{"formula": "reaction of H₂O₂ with GeH₂(OH)(SiH₃) in water to give H₂O and GeH₂(OOH)(SiH₃)", "case": "undissociated solutes at 1 mol L⁻¹ in pure water, no explicit solvent molecules", "xc": "ωB97M-V/SMD//B3LYP-D4", "remark": "checked against only a few measurements", "ΔG of reaction (25 °C) [kJ mol⁻¹]": 5.9, "electronic reaction energy ΔE [kJ mol⁻¹]": -5.8}
{"formula": "h-BN monolayer, free-standing, with a 21.8° tilt grain boundary of 5- and 7-membered rings with like-atom B-B bonds, and one In atom", "case": "adsorption geometry, approach from the underside", "xc": "r2SCAN+rVV10", "q_Bader(In) [e]": 0.40, "Hirshfeld magnetic moment of In [Bohr magnetons]": 0.42, "total spin moment M_tot [Bohr magnetons]": 1, "minimum In–B distance [angstrom]": 2.73}
{"formula": "Rh(111) with a terrace Br coverage of 1.0 nm⁻²", "case": "etch step *RhBr + *Br → RhBr2(g) (the Rh is an adatom, and takes Br from the terrace), simulation cell with a 0.99 nm² cross-section parallel to the surface", "xc": "r2SCAN+rVV10", "remark": "not checked against measurements; r2SCAN+rVV10's magnetism here may be an artefact; the open-shell product is less sure; the saddle may be that of another motion", "effective barrier including desorption, defined as the largest rise from any state to a later state [eV]": 5.01}
{"formula": "a single Cu adatom at a B step (with a triangular microfacet) of Ir(111)", "xc": "transition-state theory on r2SCAN+rVV10", "remark": "this method missed its lab check on barriers; the program warned about an electronic state", "per-path rate constant for interlayer hopping down the step at 25 °C [s⁻¹]": 190000, "per-path rate constant for interlayer hopping down the step at 100 °C [s⁻¹]": 5e+06, "per-path rate constant for interlayer hopping down the step at 250 °C [s⁻¹]": 2.1e+08, "per-path rate constant for interlayer hopping down the step at 400 °C [s⁻¹]": 1.7e+09}
{"formula": "gas-phase dissociation InMe2(CH2tBu)⁻ → InMe(CH2tBu)⁻ + CH3", "xc": "ωB97M-V//ωB97X-D3(BJ)", "remark": "not checked against measurements", "ΔE of dissociation at 0 K [eV]": 1.70}
{"formula": "monoclinic ZrO2(010) between TiN(001) electrodes with 5.5 more O per nm²", "case": "O atom (bonded to 1 Ti at 1.91 Å and 2 Zr at 2.07 to 2.14 Å; bonded to the added Ti; 4.3 Å into the monoclinic ZrO2(010) from the electrode's outer plane) at Ti on Zr's site (3.0 Å into the monoclinic ZrO2(010) from the electrode's outer plane) in a stack", "xc": "PBEsol ΔSCF on r2SCAN geometries", "remark": "atoms' shifts narrowly missed their lab check; one small model of the interface; the shift's zero is unsure by a few tenths of an eV", "O 1s core-level shift relative to the mean binding energy 3 to 5.5 Å from the metal in defect-free monoclinic ZrO₂(010) [eV]": -0.39, "O 1s binding-energy shift excluding final-state screening, referenced to the average 3 to 5.5 Å from the metal in monoclinic ZrO₂(010) without the defect [eV]": -0.11, "core-hole screening contribution to the O 1s BE shift, referenced to the average over sites 3–5.5 Å from the metal in defect-free m-ZrO₂(010) [eV]": -0.28}
{"formula": "CH₂CH* → CH₂C* + H* on the Si-terminated Mo₃Si(110) surface", "xc": "r2SCAN+rVV10//rev-vdW-DF2", "remark": "not checked against measurements", "reaction energy E_rxn, non-interacting separate adsorbates [eV]": 0.33}
{"formula": "amorphous In-Ga-Zn oxide (In:Ga:Zn = 4:2:3)", "case": "O atom (bonded to 2 In, 1 Ga and 1 Zn; 3.21 Å from the defect) at an O vacancy holding one H (charge -1; as H on metal; the missing O was bonded to 3 In; nearest metals In at 1.4 Å, In at 2.1 Å, In at 2.3 Å, Zn at 2.9 Å and Zn at 3.3 Å)", "xc": "DFT (r2SCAN)", "remark": "not checked against measurements; a learned potential made the glass; it may ionize in a larger cell; metals trap two of the electrons, and in HSE06 such forms are almost never as stable as charge +1; without the cell's charged background, about 0.2 eV higher per unit of positive charge; with the core hole its sign may differ", "initial-state O 1s core-level binding energy shift relative to the O average in the defect-free film [eV]": 0.20, "initial-state O 1s core-level binding energy shift relative to the same atom in the defect-free structure [eV]": -0.08}
{"formula": "Ru", "sg": "P63/mmc", "case": "free-standing 1.07 nm thick (0001) film, 5 atomic layers, 300 K, current along [1-100]", "xc": "RPBE on rescaled r2SCAN geometries", "remark": "not checked against measurements", "ballistic conductance per unit width G/W [G₀/nm]": 23.8, "ballistic conductance per unit cross-sectional area [×10¹⁵ S/m²]": 1.71, "ballistic conductance per area normalized to the bulk value": 1.24, "relative conductivity σ/σ_bulk (constant-τ approximation, same τ for both)": 1.02}
{"formula": "*MoO(OH)Br₂ → *MoO₂Br₂ + *H over Mo(111)", "xc": "harmonic transition-state theory on rev-vdW-DF2", "remark": "this method missed its lab check on barriers; only an estimate, as no saddle converged", "log10(k_f/s⁻¹) at 200 °C": 8.5, "log10(k_f/s⁻¹) at 300 °C": 9.2, "log10(k_f/s⁻¹) at 400 °C": 9.8, "log10 k_b (s⁻¹ per site, unit coverages) at 300 °C": 0.4}
{"formula": "antipolar orthorhombic HfO₂ (Pbca) with 3.12 cat.% La, 3.12 cat.% Sc and charge-compensating oxygen vacancies (1.56% of O sites)", "case": "cell and ions relaxed to zero stress, single Hf₃₀LaScO₆₃ SQS cell", "xc": "r2SCAN+rVV10", "Bader charge of La (average) [e]": 2.12, "Bader charge of Hf (average) [e]": 2.73, "Bader charge of Sc (average) [e]": 2.14, "Bader charge of O (average) [e]": -1.37}
{"formula": "beta-silicon nitride", "case": "Ge replacing Si next to interstitial H, charge -1, Cs symmetry, local vibrational mode: the highest of 2, mainly a stretch of N-H", "xc": "RPBE at r2SCAN's lattice", "harmonic vibrational wavenumber [cm-1]": 3466}
{"formula": "the reaction chain-C6* → CCCCC* + C* on Al-terminated θ-CuAl2(001)", "case": "chain-C6: a chain of bare carbon atoms", "xc": "rev-vdW-DF2", "remark": "the surface itself rearranges", "length of the breaking C-C bond at the TS [angstrom]": 2.22, "absolute value of the transition-state imaginary frequency, frozen slab [cm-1]": 315, "Bader charge on the adsorbate in the transition state (net) [e]": -4.96, "ΔE_ZPE‡ for the forward reaction [eV]": -0.04}
{"formula": "palladium silicide", "sg": "P6̄2m", "case": "isolated 0.19 nm thick (0001) slab, 1 atomic layer, both faces Pd/Si-terminated and cut 1.75 Å above the next Pd/Si layer, 300 K, current along [1-100]", "xc": "DFT (r2SCAN)", "remark": "not checked against measurements", "width-normalized ballistic conductance at ΔE_F = -0.2 eV [G₀/nm]": 2.65, "width-normalized ballistic conductance at ΔE_F = -0.1 eV [G₀/nm]": 2.77, "width-normalized ballistic conductance at ΔE_F = +0.1 eV [G₀/nm]": 3.30, "width-normalized ballistic conductance at ΔE_F = +0.2 eV [G₀/nm]": 3.93}
{"formula": "Zr2Be17", "sg": "R-3m", "case": "r2SCAN structure", "xc": "r2SCAN + Boltzmann transport with a constant mean free path", "remark": "this method missed its lab check; the bands' parts of the mean Hall coefficient nearly cancel, so unequal scattering could change even its sign", "295 K Hall concentration (unsigned, from the mean Hall coefficient) [×10²² cm⁻³]": 6.18, "Hall-effect mobility at 295 K per nm of carrier mean free path [cm2/V·s]": 0.553}
{"formula": "pristine (111) face of Cu₂O", "case": "ordered monolayer of the phosphonic acid C12H24F3O3P (R-PO(OH)2 → RPO3H* + H*, R = 12,12,12-trifluorododecyl, H* on a surface anion), molecular coverage 3.23 nm⁻², 1 per periodic cell", "xc": "r2SCAN+rVV10 on rev-vdW-DF2 geometries", "remark": "this kind of calculation missed its lab check; such changes were mostly too negative; a non-stoichiometric surface may be more stable; includes a rearrangement of the surface", "work function shift ΔΦ on coating (vacuum-level step, excluding band bending) [eV]": 0.03}
{"formula": "Si(100)-2×1 surface saturated with H–Si–Si–OH dimers, all oriented the same way within a row", "case": "C atom (in C5H2F6O2; bonded to O and 2 C, and to Si of the surface) of reacted hexafluoroacetylacetone (enol) (inserted into a surface Si-Si bond), coverage 0.85 × 10¹⁴ cm⁻²", "xc": "r2SCAN+rVV10", "remark": "other products may be lower", "C–O bond length [angstrom]": 1.43, "shortest C–C bond length [angstrom]": 1.51, "maximum bond distance r_max(C–C) [angstrom]": 1.54, "adsorbate–substrate bond distance d(C–Si) [angstrom]": 1.97, "height along the surface normal, measured from the adsorbate-free slab's topmost heavy atom [angstrom]": 0.1}
{"formula": "C", "sg": "Fd-3m", "case": "Mn on C's site, in its lowest form at each charge", "xc": "DD-r2SCAN", "diagonal component of the isotropic elastic dipole tensor, P_11 = P_22 = P_33 (charge state -1, E_F at VBM, positive for lattice expansion) [eV]": 26.5}
{"formula": "polar Pca2₁ ZrO₂ containing Al on 6.25% of cation sites together with compensating O-site vacancies on 1.56% of O sites", "case": "(001) thin film, in-plane biaxial strain -1%, one Zr₃₀Al₂O₆₃ quasirandom supercell, homogeneous ferroelectric switching with the path passing through the tetragonal polymorph", "xc": "r2SCAN+rVV10", "mean anion shift relative to the cation sublattice [angstrom]": 0.474, "path-averaged Z* per anion [e]": -2.02}
{"formula": "wurtzite AlN co-doped with Sr (8.33% of cation sites) and Si (8.33% of cation sites)", "case": "cell and ions relaxed to zero stress, single Al₄₀Sr₄Si₄N₄₈ SQS cell", "xc": "DFT (PBEsol)", "piezoelectrically stiffened longitudinal sound velocity along the c axis [km s⁻¹]": 9.75}
{"formula": "polar Pca2₁ HfO₂ containing Sr on 3.12% of cation sites together with compensating O-site vacancies on 1.56% of O sites", "case": "(001) thin film, in-plane biaxial strain -1%, one Hf₃₁SrO₆₃ quasirandom supercell, homogeneous ferroelectric switching with the path passing through the tetragonal polymorph", "xc": "r2SCAN+rVV10", "remark": "the tetragonal structure is distorted", "transition-state cell volume normalized per cation site [Å^3]": 32.97, "calculated band gap (at the transition state) [eV]": 4.77}
{"formula": "isolated neutral V–Cd atom pair", "case": "for the lowest-energy unrestricted determinant found", "xc": "scalar-relativistic r2SCAN", "⟨S²⟩ at 2 Å": 8.76, "⟨S²⟩ at 2.2 Å": 8.76, "⟨S²⟩ at 2.4 Å": 8.76, "⟨S²⟩ at 2.6 Å": 8.76}
{"formula": "gas-phase electron-impact dissociative ionization LaBr₂ + e⁻ → Br⁺ + LaBr + 2e⁻", "xc": "ωB97M-V//ωB97X-D3(BJ)", "remark": "not checked against measurements; a ground state's spin is unsure; spin-contaminated", "thermochemical threshold at 0 K [eV]": 16.17}
{"formula": "the reaction CH3NH2* → CH2NH2* + H* on Si-terminated C54-TiSi2(111)", "xc": "harmonic transition-state theory on r2SCAN+rVV10//rev-vdW-DF2", "remark": "the same calculation in rev-vdW-DF2 missed its lab check on barriers; the barrier may be too low, as DFT didn't follow the whole path", "log10(k_f/s⁻¹) at 200 °C": -1.5, "log10(k_f/s⁻¹) at 300 °C": 0.9, "log10(k_f/s⁻¹) at 400 °C": 2.5, "log10 k_b (s⁻¹ per site, unit coverages) at 300 °C": 2.3, "log10 of the reactive sticking coefficient at 300 °C": -8.6}
{"formula": "corundum (aluminium oxide)", "case": "N replacing O next to an O monovacancy, lowest-energy state along the hop path", "xc": "hybrid DFT (HSE06)", "remark": "a rival form or path lies close; not checked against measurements", "relaxation volume for q = -1, E_F at the VBM [Å^3]": 1.8, "charge-state -1 relaxation volume, Fermi level pinned to the conduction band edge [Å^3]": -6.5}
{"formula": "Lu-substituted wurtzite AlN (41.7% cation-site substitution)", "case": "cell and ions relaxed to zero stress, single Al₂₈Lu₂₀N₄₈ SQS cell", "xc": "r2SCAN+rVV10", "basal-plane static dielectric constant at fixed strain": 9.59, "low-frequency dielectric constant for E ∥ c, clamped cell": 12.52}
{"formula": "Ca-Si co-doped h-BN-like AlN (8.33% Ca, 8.33% Si of cation sites), constrained to be planar", "case": "epitaxially strained to the (0001) plane of the wurtzite phase at -3% biaxial strain, single Al₄₀Ca₄Si₄N₄₈ SQS", "xc": "DFT (r2SCAN)", "remark": "not checked against measurements", "a-axis lattice constant [angstrom]": 3.050, "unit-cell parameter c [angstrom]": 5.524}
{"formula": "SiOₓ glass (x = 1.5, simulated as Si₄₄O₆₆)", "case": "reaction Si-Si + HF → Si-F + H-Si of one molecule with one Si-Si bond, at one 2.34 Å bond picked as typical, with the attacked Si bonded to 2 O and 2 Si, and the leaving Si to 4 Si at angles of 96°, 97° and 104° to the bond", "xc": "r2SCAN on r2SCAN+rVV10 geometries", "remark": "barely checked against measurements; the glass is a bond-switching model; other bonds change too; probably about 0.2 eV too low, to judge by coupled cluster on molecules", "barrier height ΔE‡ relative to the infinitely separated molecule and glass [eV]": 1.39, "E_TS − E(lowest state of the molecule beside the bond) [eV]": 1.35}
{"formula": "TaI₄ adsorbed on the N termination of epsilon-TaN(101̄1)", "xc": "rev-vdW-DF2", "remark": "some starts fell apart, so it may be short-lived", "ΔZPE_ads [eV]": 0.02, "net charge of the adsorbed species by Bader analysis [e]": -0.55, "adsorption-induced work function change at a coverage of one adsorbate per 1.12 nm² [eV]": 0.56, "highest harmonic vibrational frequency of the adsorbate [cm-1]": 192}
{"formula": "Ge dangling bond back-bonded to three Ge atoms near the GeO₂/Ge(001) interface", "case": "1.5 Å into the Ge from interface 2, total charge +1, reaction: Ge-H + H on an anion → bare Ge + H2", "xc": "HISS", "remark": "one path at one site in one model; not checked against measurements", "transition state (TS) energy with the noninteracting neutral dangling bond, H₂ gas molecule and Ge valence-band-edge hole as the reference [eV]": 0.44}
{"formula": "α-quartz SiO2", "sg": "P3221", "case": "C on Si's site next to interstitial Cu, in its lowest form at each charge", "xc": "HSEsol", "remark": "the supercell may bias an open shell's anisotropy; not checked against measurements", "slope of the defect formation energy versus biaxial strain in the (001) plane (tensile positive) for charge state 0 [meV/%]": -181, "strain derivative of the defect formation energy for uniaxial stress along [100] (tensile strain positive), charge state 0, minimum over defect orientations [meV/%]": -95, "dE_f/dε for uniaxial stress ∥ [100] (ε > 0 in tension, q = 0, max. over orientations) [meV/%]": -51}
{"formula": "gaseous SiHBrI2", "case": "name: bromodiiodosilane", "xc": "ωB97M-V//ωB97X-D3(BJ)", "change in cation energy upon geometry optimization from the neutral structure (cation rearranges) [eV]": -0.49, "energy change of the anion on relaxation from the neutral geometry [eV]": -1.23}